Computed values

Crystal, Space group, Case, Method, Remark, Result, experimental value
alpha-quartz silica, P3_121, -, PBE, -, formation energy -2.80 eV per atom, "formation enthalpy = -910.7 kJ/mol (alpha quartz, single crystal, 298.15 K)"
ordered Ge0.5Si0.5O2, Cmmm, "neutral vacant Ge site, 24-atom cell", r²SCAN, -, mean outward shift of the defect site's first shell of neighbours 0.077 Å; largest shift of a host atom 0.113 Å, -
ZrPtSi2, Pmc2_1, "neutral vacant Si site (next to 2 Pt, 4 Si and 4 Zr), 32-atom cell", PBE, -, density of states within about 0.4 eV of the Fermi level 0.512 states/eV per atom, -
GeSiCSn, P3m1, -, PBE, -, formation energy 0.39 eV per atom, -
rutile-type zirconia(100) slab, P4_2/mnm, 9.8 Å film, HSE06@PBE, -, ionization potential 8.78 eV, -
GeSn4, C2/m, -, rev-vdW-DF2, -, density of states within about 0.4 eV of the Fermi level 0.099 states/eV per atom, -
Cd2Sn2As3P, C2, -, PET-OMat-S (machine-learned potential), -, shear modulus (Hill average) 23.39 GPa; Young's modulus (Hill average) 60.33 GPa; highest zone-centre vibration of the computed cell 301.2 cm⁻¹; energy of mixing from CdSnAs2 and CdSnP2 in the I-42d structure 2.244 meV/atom; Poisson's ratio (Hill average) 0.289; longitudinal speed of sound in a polycrystal 3.899 km/s, -
AgCuPO4, P2_1/c, "neutral Ag-on-P antisite, 28-atom cell, from the pure elements", PET-OMat-S (machine-learned potential), -, formation energy 9.18 eV, -
Ag2Ni3Sn2, C2/m, -, PET-OMat-S (machine-learned potential), -, formation energy 0.04 eV per atom, -
ThCl4, I41/amd, "(110) surface, 11.9 Å film", HSEsol, -, ionization potential 9.13 eV, -
Ti2HfCN2, P3m1, "neutral B interstitial, 24-atom cell", r²SCAN, -, density of states within about 0.4 eV of the Fermi level 0.327 states/eV per atom, -
ordered RuGe0.5Si0.5(001) slab, P2_1, 14.5 Å film, PBEsol, doubtful: it includes the strain energy of another functional's geometry, surface energy 2.43 J/m², -
platinum (Pt), -, -, PBEsol, -, density of states within about 0.2 eV of the Fermi level 1.791 states/eV per atom; mean Fermi velocity 4.367 10⁵ m/s, -
Re4S3Se2Te3, Cm, -, r2SCAN+D3(BJ)-ATM, doubtful: it includes the strain energy of another functional's geometry, formation energy -0.20 eV per atom, -
Hf4ZrNbN6, P3m1, -, r²SCAN, -, lattice constant a 3.184 Å; lattice constant c 15.67 Å, -
4H-zinc sulfide, -, "Bi atom occupying a Zn lattice site (site 1 of 2), 1 in 16", PBEsol, -, substitution energy 3.48 eV, -
Ta5VC6, C2/m, "(100) surface, 19.8 Å film", PBE, -, density of states within about 0.2 eV of the Fermi level 0.308 states/eV per atom, -
RbLaF4(11-20) slab, R-3m, 8.3 Å film, PBEsol+D3(BJ), -, electron affinity 0.65 eV, -
titanium hydride (TiH2), -, "slab model of the (101) surface, about 8 Å thick, with O for the outermost H", PBEsol, -, work function 4.93 eV, -
InGa3Al2P6, P-4m2, "neutral Al-on-P antisite (site 1 of 3), 24-atom cell", PBEsol, -, mean outward shift of the defect site's first shell of neighbours 0.134 Å; largest shift of a host atom 0.162 Å, -
B3N2P, Cm, "neutral B-on-P antisite (site 2 of 2), 36-atom cell, from the pure elements", LDA, doubtful: it includes the strain energy of another functional's geometry, formation energy 0.46 eV, -
TiRuGe, P4/nmm, "Zn atom occupying a Ge lattice site, 1 in 8", rev-vdW-DF2, doubtful: it includes the strain energy of another functional's geometry, substitution energy 1.13 eV, -
tantalum nitride (TaN), -, "slab model of the (11-20) surface, about 7 Å thick", PBEsol, -, lattice constant a 2.873 Å; lattice constant b 5.068 Å; mean distance to the nearest neighbour 2.135 Å; height between the outermost atoms 5.674 Å, -
GaAl3PAs3, Pm, "neutral vacant As site (next to 3 Al and 1 Ga), 32-atom cell", HSE06, -, net spin moment of the cell 1 μB; largest spin moment on one atom 0.118 μB, -
In2GaAl3P6, P31m, -, LAK, doubtful: it includes the strain energy of another functional's geometry, formation energy -0.60 eV per atom, -
BiSbSe2Te, -, "S atom occupying a Se lattice site (next to 1 Bi and 2 Sb) in a sheet, 1 in 8", LDA, -, lattice constant a 4.091 Å; lattice constant b 7.104 Å; height between the outermost atoms 7.218 Å; mean distance from the doped site to its 3 nearest neighbours 2.690 Å; change in area per atom -0.531 %, -
FePt2Hg(110) slab, P4/mmm, 4.1 Å film, PBE, -, mean distance to the nearest neighbour 2.667 Å; distance between the film's outermost nuclei 2.583 Å; shortest distance between two atoms 2.542 Å, -
CaMoS2Cl, I-4m2, -, PET-OMat-S (machine-learned potential), -, lowest optical phonon at the zone centre (negative if imaginary) 46.03 cm⁻¹, -
FeNiSi2, Pmn21, "(010) surface, 10.6 Å film", LDA, doubtful: it includes the strain energy of another functional's geometry, surface energy 3.44 J/m², -
SnPbGe2Se4, P4/mmm, -, PBEsol, -, density 6.599 g/cm³; mean distance to the nearest neighbour 2.914 Å; lattice constant a 5.829 Å; lattice constant c 5.828 Å; mean distance from Pb to its 6 nearest neighbours 2.914 Å; mean distance from Ge to its 6 nearest neighbours 2.914 Å, -
Hf4TiN5, I4/mmm, "neutral O interstitial, 50-atom cell, from the pure elements", LDA, doubtful: it includes the strain energy of another functional's geometry, formation energy -1.24 eV, -
MgHfTiO5(100) slab, C2/m, 10.0 Å film, HSEsol, -, ionization potential 8.46 eV, -